DFT results

Formula; Symmetry; Case; Functional; Remark; Result
GeO2Pb; #8; using the SnGeO2 cell parameters; DFT-LDA; -; me* 0.35 m₀
hcp Ni; P63/mmc; -0.8% uniaxial strain along [1-100]; DFT-LDA; doubtful; average vF 2.027 10⁵ m/s